DFT results

Formula & Symmetry & Case & Functional & Result \\
\hline
Sn$_5$Ge$_6$Si$_5$ & P3m1 & - & r2SCAN & N(E) within ~0.4 eV of E$_F$ 0.110 states/eV per atom \\
Ga$_3$CuAu$_4$La$_2$ & P$\bar{4}$m2 & Co$_{Au}$ center (site 2 of 3), 1 out of 16 & SevenNet-l3i5 (machine-learned potential) & energy of substitution 0.8 eV \\